First-principles data

According to PBEsol, AuZnGa (space group P-62m, No. 189) has an average DOS within approximately ±0.2 eV of the Fermi level of 0.296 states/eV per atom. At the r2SCAN level, InGa2PAs2 (space group Cm, No. 8) shows an atomic volume of 24 Å³ per atom. According to HSE06, RbMoTeO6 (space group P312, No. 149) has a theoretical band-gap energy of 0.0 eV. According to r2SCAN, Pt2Cu3Al3 (space group P-62m, No. 189) has an electrical resistivity at 300 K of 12 μΩ·cm. At the PBEsol level, Ba2RuRhGe2 (space group P-4m2) shows a lowest Γ-point phonon frequency excluding acoustic modes (imaginary reported as negative) of 72.05 cm-1. At the r2SCAN level, NiCuSn4 (space group P4/mmm) (+2.4% shear strain between [110] and [001]) shows an avg. NN distance rNN of 2.710 Å, a shortest Cu–neighbor distance in the first coordination shell of 2.745 Å and a longest Cu–neighbour distance in the first coordination sphere of 2.778 Å. According to OFR2, Ti5Si (space group R32) has a theoretical band-gap energy of 0.0 eV. At the HSE06 level, AgMg2GaO4 (space group I-42m) (+1.12% shear strain between [001] and [100]) shows a theoretical band-gap energy of 2.4 eV.